DFT results

Crystal	Symmetry	System	Method	Theoretical smallest valence-to-conduction band separation at the same k-point [eV]
hexagonal LaPa6TaO19	P-6c2, #188	ISPIN = 1	DFT-r2SCAN	3.43